Calculations on BeCdSSe [R3m, No. 160] with PBEsol yield a lowest optical phonon at the zone centre (negative if imaginary) of 72.67 cm⁻¹. With PBEsol, we obtain for La2PtAl3 [R-3m] (at 0.5 GPa) a lowest optical phonon at the zone centre (negative if imaginary) of 83.58 cm⁻¹. With BLYP, we obtain for ScO2 [C2/m, No. 12] a lowest optical phonon at the zone centre (negative if imaginary) of 184.8 cm⁻¹. With PET-OMat-S (machine-learned potential), we obtain for LuAu4In [Cmmm, No. 65] a lowest optical phonon at the zone centre (negative if imaginary) of 35.55 cm⁻¹. With PBEsol, we obtain for NbTiSi [I4/mmm, No. 139] (fixed HfTiSi cell) a lowest optical phonon at the zone centre (negative if imaginary) of 112.4 cm⁻¹. Calculations on ordered MoS1.75Te0.25 [R3m, No. 160] with r²SCAN yield a lowest optical phonon at the zone centre (negative if imaginary) of 45.91 cm⁻¹. With HSE06, we obtain for rhombohedral Bi a lowest optical phonon at the zone centre (negative if imaginary) of 92.42 cm⁻¹. Calculations on Ti2CuAl3 [R-3m] (+0.75% biaxial strain in the (11-20) plane) with PBEsol yield a lowest optical phonon at the zone centre (negative if imaginary) of 111.5 cm⁻¹.